First-principles data

Calculations on La2CuInS5 (Pnma) with r2SCAN yield a density of states effective mass for electrons of 1.4 m_0, an effective density of states for electrons at T = 300 K of 3.9e+19 cm⁻³, an energy separation between the two lowest conduction bands of 0.00 eV, an effective hole mass of 2.2 m_0, a valence band DOS mass of 2.4 m_0 and a N_V (300 K) of 9.4e+19 cm⁻³.